When chd adsorbed on Ir(111) precovered with 1.9 hfac per nm² (1.61 nm² cell, chd: 1,3-cyclohexadiene, hfac: hexafluoroacetylacetonate) is calculated with rev-vdW-DF2, the shortest C–Ir bond length between adsorbate and surface is 2.15 Å and the d_max(C-C) within the adsorbate is 1.52 Å.